Calculations on the Si-terminated PtSi(011) slab with Pt substituted at one Si site 1.9 Å below the surface (axes b < a < c) with RPBE on rescaled rev-vdW-DF2 geometries (remark: the same calculation in rev-vdW-DF2 missed its lab check on pure metals) yield a substitution energy E<sub>sub</sub> (Pt on the Si site, elemental solid reference states) of 1.05 eV and a segregation energy ΔE<sub>seg</sub> referenced to a like site 5.1 Å beneath the surface (negative values favour this site) of -0.03 eV.
Calculations on one platinum atom incorporated on the niobium sublattice of NbSi<sub>2</sub> at 1.2 Å below the silicon-terminated (10-12) face with BEEF-vdW on rescaled rev-vdW-DF2 geometries (remark: the same calculation in rev-vdW-DF2 missed its lab check on pure metals) yield a substitution energy E<sub>sub</sub> (Pt on the Nb site, elemental solid reference states) of 0.20 eV and a segregation energy ΔE<sub>seg</sub> referenced to a like site 4.1 Å beneath the surface (negative values favour this site) of -1.36 eV.
Calculations on Ti in place of one Mo atom 1.1 Å below the Si-terminated tetragonal MoSi2(112) surface with rev-vdW-DF2 (remark: this method missed its lab check on pure metals) yield a substitution energy E<sub>sub</sub> (Ti on the Mo site, elemental solid reference states) of -0.07 eV and a segregation energy ΔE<sub>seg</sub> referenced to a like site 5.0 Å beneath the surface (negative values favour this site) of -0.43 eV.
With rev-vdW-DF2, we obtain for the Al-terminated RuAl(100) slab with Nb substituted at one Al site 5.8 Å below the surface (remark: this method missed its lab check on pure metals) a substitution energy E<sub>sub</sub> (Nb on the Al site, elemental solid reference states) of -0.18 eV.
Calculations on substitutional I at the Si site 1.4 Å below the Si-terminated (011) surface of MnP-type RhSi (axes b < a < c) with RPBE on rescaled rev-vdW-DF2 geometries (remark: the same calculation in rev-vdW-DF2 missed its lab check on pure metals; metastable, as the impurity lies over 1 eV lower away from the site) yield an incorporation energy of I in place of Si (I supplied by gaseous HI minus ½ H<sub>2</sub>, displaced atom going to crystalline Si) of 3.39 eV.
With r2SCAN+rVV10 on rescaled rev-vdW-DF2 geometries, we obtain for the Ag_Cu defect 1.0 Å beneath the Al-terminated (001) surface of θ-CuAl<sub>2</sub> (remark: the same calculation in rev-vdW-DF2 missed its lab check on pure metals) a substitution energy E<sub>sub</sub> (Ag on the Cu site, elemental solid reference states) of 0.56 eV and a segregation energy ΔE<sub>seg</sub> referenced to a like site 3.5 Å beneath the surface (negative values favour this site) of -0.41 eV.
With rev-vdW-DF2, we obtain for B in place of one Mo atom 2.3 Å below the stepped Mo(321) surface (B relaxes off the site) (remark: this method missed its lab check on pure metals) a substitution energy of B for Mo (B referenced to gas-phase BH<sub>3</sub> minus 3/2 H<sub>2</sub>, Mo to solid Mo) of -0.18 eV and a segregation energy ΔE<sub>seg</sub> referenced to a like site 4.0 Å beneath the surface (negative values favour this site) of -1.06 eV.
Calculations on Mo_Si in TiSi<sub>2</sub>(111) (C54 phase, Si termination, depth 3.1 Å) (axes a < b < c) with rev-vdW-DF2 (remark: this method missed its lab check on pure metals; the clean surface is partly reconstructed) yield a substitution energy E<sub>sub</sub> (Mo on the Si site, elemental solid reference states) of 1.13 eV and a segregation energy ΔE<sub>seg</sub> referenced to a like site 4.4 Å beneath the surface (negative values favour this site) of -0.51 eV.
With rev-vdW-DF2, we obtain for Sn in place of one Si atom in the top plane of the Co/Si-terminated CoSi(100) surface (remark: this method missed its lab check on pure metals; the clean slab may be magnetic) a ΔE<sub>sub</sub> for host + α-Sn(s) → Sn-substituted host + Si(s) of 0.23 eV.
Calculations on Rh substituting for W in amorphous Ta<sub>40</sub>W<sub>35</sub>Si<sub>25</sub> (mean over sites) with PBEsol on r2SCAN geometries (remark: not checked against measurements; a learned potential made the glass; only 2 sites gave a value) yield a substitution energy relative to bulk Rh and bulk W of -1.12 eV.
Calculations on O in place of one W atom 1.2 Å below the Si-terminated tetragonal WSi2(112) surface (O relaxes off the site) with RPBE on rescaled rev-vdW-DF2 geometries (remark: the same calculation in rev-vdW-DF2 missed its lab check on pure metals; metastable, as the impurity lies lower away from the site) yield an energy to replace one tungsten atom with oxygen, using gaseous H<sub>2</sub>O minus H<sub>2</sub> as the source and solid tungsten as the sink of 2.08 eV and a segregation energy ΔE<sub>seg</sub> referenced to a like site 5.1 Å beneath the surface (negative values favour this site) of -1.53 eV.
With BEEF-vdW on rescaled rev-vdW-DF2 geometries, we obtain for the C_Si defect 3.1 Å beneath the Ni-terminated (100) surface of δ-Ni<sub>2</sub>Si (axes b < a < c) (remark: the same calculation in rev-vdW-DF2 missed its lab check on pure metals; the clean slab may be magnetic) a substitutional defect formation energy (μ_C from gaseous CH<sub>4</sub> minus 2 H<sub>2</sub>, μ_Si from bulk solid Si) of 4.45 eV.
With RPBE on rescaled rev-vdW-DF2 geometries, we obtain for Ag in place of one Cu atom in the top plane of the Cu(110) surface (remark: the same calculation in rev-vdW-DF2 missed its lab check on pure metals) a substitution energy E<sub>sub</sub> (Ag on the Cu site, elemental solid reference states) of -0.20 eV and a segregation energy ΔE<sub>seg</sub> referenced to a like site 3.7 Å beneath the surface (negative values favour this site) of -0.62 eV.
Calculations on antimony incorporated substitutionally at one site in the highest atomic plane of the stepped rhodium (211) surface with r2SCAN+rVV10 on rescaled rev-vdW-DF2 geometries (remark: the same calculation in rev-vdW-DF2 missed its lab check on pure metals; the slab may have a lower magnetic state) yield a substitution energy of Sb for Rh (Sb referenced to gas-phase SbH<sub>3</sub> minus 3/2 H<sub>2</sub>, Rh to solid Rh) of -4.30 eV and a segregation energy ΔE<sub>seg</sub> referenced to a like site 4.5 Å beneath the surface (negative values favour this site) of -2.63 eV.
With BEEF-vdW on rescaled rev-vdW-DF2 geometries, we obtain for the (100) face of iridium with one gallium atom incorporated substitutionally in its first atomic layer (remark: the same calculation in rev-vdW-DF2 missed its lab check on pure metals; the real surface reconstructs, unlike this one) a substitution energy of Ga for Ir (Ga referenced to gas-phase GaH<sub>3</sub> minus 3/2 H<sub>2</sub>, Ir to solid Ir) of -2.73 eV and a segregation energy ΔE<sub>seg</sub> referenced to a like site 3.8 Å beneath the surface (negative values favour this site) of -1.12 eV.
Calculations on the CsCl-type RuSi(110) slab with one Ti-for-Ru substitution 2.2 Å below its Ru/Si-terminated surface with rev-vdW-DF2 (remark: this method missed its lab check on pure metals) yield a substitution energy E<sub>sub</sub> (Ti on the Ru site, elemental solid reference states) of 0.29 eV and a segregation energy ΔE<sub>seg</sub> referenced to a like site 4.2 Å beneath the surface (negative values favour this site) of -0.61 eV.
With BEEF-vdW on rescaled rev-vdW-DF2 geometries, we obtain for the (10-11) face of ruthenium with one germanium atom incorporated substitutionally in its first atomic layer (remark: the same calculation in rev-vdW-DF2 missed its lab check on pure metals) a substitution energy E<sub>sub</sub> (Ge on the Ru site, elemental solid reference states) of -1.63 eV and a segregation energy ΔE<sub>seg</sub> referenced to a like site 4.4 Å beneath the surface (negative values favour this site) of -1.83 eV.
Calculations on the NiSi(111) slab with one Ir atom substituted at the Si site 0.3 Å below its Ni/Si-terminated surface (axes b < a < c, Ir relaxes off the site) with RPBE on rescaled rev-vdW-DF2 geometries (remark: the same calculation in rev-vdW-DF2 missed its lab check on pure metals) yield a substitution energy E<sub>sub</sub> (Ir on the Si site, elemental solid reference states) of 0.97 eV and a segregation energy ΔE<sub>seg</sub> referenced to a like site 4.9 Å beneath the surface (negative values favour this site) of -0.93 eV.
Calculations on Cl in place of one Rh atom 4.3 Å below the Al/Rh-terminated RhAl(110) surface with RPBE on rescaled rev-vdW-DF2 geometries (remark: the same calculation in rev-vdW-DF2 missed its lab check on pure metals) yield an incorporation energy of Cl in place of Rh (Cl supplied by gaseous HCl minus ½ H<sub>2</sub>, displaced atom going to crystalline Rh) of 5.85 eV.
With r2SCAN+rVV10 on rescaled rev-vdW-DF2 geometries, we obtain for Ni in place of one Ti atom 1.3 Å below the Al-terminated γ-TiAl(110) surface (indices of the four-atom cell) (remark: the same calculation in rev-vdW-DF2 missed its lab check on pure metals; the slab may have a lower magnetic state) an energy of substituting an atom from ferromagnetic solid nickel for titanium, with the removed atom going to solid titanium of 0.34 eV and a segregation energy ΔE<sub>seg</sub> referenced to a like site 4.2 Å beneath the surface (negative values favour this site) of -0.07 eV.
Calculations on W in place of one Si atom 2.7 Å below the Si-terminated IrSi(011) surface (axes b < a < c) with BEEF-vdW on rescaled rev-vdW-DF2 geometries (remark: the same calculation in rev-vdW-DF2 missed its lab check on pure metals; a whole plane shifted sideways, so it may depend on the slab's size) yield a substitution energy E<sub>sub</sub> (W on the Si site, elemental solid reference states) of 2.02 eV.
With RPBE on rescaled rev-vdW-DF2 geometries, we obtain for Si in place of one Al atom 4.2 Å below the Al/Ni-terminated NiAl(110) surface (remark: the same calculation in rev-vdW-DF2 missed its lab check on pure metals) a substitution energy E<sub>sub</sub> (Si on the Al site, elemental solid reference states) of 0.39 eV.
With r2SCAN+rVV10 on rescaled rev-vdW-DF2 geometries, we obtain for one indium atom incorporated on the cobalt sublattice of CoSi<sub>2</sub> at 0.7 Å below the silicon-terminated (111) face (In relaxes off the site) (remark: the same calculation in rev-vdW-DF2 missed its lab check on pure metals; the thin clean slab is slightly more stable with its upper planes slid) an In_Co defect formation energy with chemical potentials from gas-phase InH<sub>3</sub> minus 3/2 H<sub>2</sub> for In and the ferromagnetic elemental solid for Co of -0.84 eV.
With BEEF-vdW on rescaled rev-vdW-DF2 geometries, we obtain for a single F-for-Al substitution 4.4 Å under the mixed Al–Ir termination of IrAl(110) (remark: the same calculation in rev-vdW-DF2 missed its lab check on pure metals) an incorporation energy of F in place of Al (F supplied by gaseous HF minus ½ H<sub>2</sub>, displaced atom going to crystalline Al) of 5.67 eV.
Calculations on Ta in place of one Si atom 4.6 Å below the Si-terminated NiSi2(111) surface with RPBE on rescaled rev-vdW-DF2 geometries (remark: the same calculation in rev-vdW-DF2 missed its lab check on pure metals) yield a substitution energy E<sub>sub</sub> (Ta on the Si site, elemental solid reference states) of 0.74 eV.